{"compound": "orthorhombic CsPdCl3", "space_group": "Ibam, No. 72", "system": "(110) facet, d_slab = 8.3 Å", "method": "DFT-LDA", "remark": "doubtful: it includes the strain energy of another functional's geometry", "surface energy [J/m2]": 0.24}
{"compound": "monoclinic Sc5Ga2N7", "space_group": "C2/m, No. 12", "system": "(001) facet, d_slab = 13.7 Å", "method": "GGA-PBEsol", "surface energy [J/m2]": 2.03}
{"compound": "monoclinic Zr2VTe4", "space_group": "C2/m, No. 12", "system": "(110) facet, d_slab = 11.2 Å", "method": "GGA-PBEsol", "surface energy [J/m2]": 0.83}
{"compound": "monoclinic PbGe2F6", "space_group": "C2/m, No. 12", "system": "(010) facet, d_slab = 13.9 Å", "method": "HISS+SOC", "remark": "doubtful: it includes the strain energy of another functional's geometry", "surface energy [J/m2]": -0.02}